DFT results

## monoclinic CaNiSi2O6 in C2/c, #15
Boltzmann equation in r2SCAN+U results
relative coherence contribution to the lattice thermal conductivity at 300 K (r2SCAN+U): 7 %
mean relative phonon linewidth at 300 K (r2SCAN+U): 1.3 %